Within ωB97M-V/C-PCM//B3LYP-D4, HF-mediated Ge–O bond scission in the GeO$_2$ model cluster Ge(OH)$_3$-OGe(OH)$_3$ in water (no extra explicit H2O, [etchant] = 1 M, alternative associative pathway, not the lowest found) (remark: this method missed its lab check) is found to have an effective activation Gibbs energy at 25 °C (maximum rise above the lowest preceding minimum, reactants included) of 84.0 kJ mol⁻¹.